Simulation summary

At the PBEsol+SOC + a Boltzmann-Landauer line model level, a polycrystalline C11b WSi2 interconnect line with a 1 nm nonconducting liner (trench twice as deep as wide, 295 K, diffuse walls, grain length three times the conductor's width) (remark: not checked against measurements; some of the line model's inputs missed their lab checks; the grain boundaries' resistance may depend on the cell; the grain boundaries' resistance may not be converged; another form of a grain boundary would change it) shows a line resistance per unit length at 12 nm trench width of 4530 Ω/μm.
According to r2SCAN + a Boltzmann-Landauer line model, a polycrystalline fcc Ag interconnect line with a 0.5 nm nonconducting liner (trench twice as deep as wide, 295 K, diffuse walls, grains as long as the conductor is wide) (remark: not checked against measurements; some of the line model's inputs missed their lab checks; the grain boundaries' resistance may not be converged; the grain boundaries' resistance may depend on the cell) has a line resistance per unit length at 8 nm trench width of 1170 Ω/μm, a line resistance per unit length at 10 nm trench width of 589 Ω/μm, a line resistance per unit length at 15 nm trench width of 177 Ω/μm, a line resistance per unit length at 20 nm trench width of 78.2 Ω/μm and a line resistance per unit length at 50 nm trench width of 6.78 Ω/μm.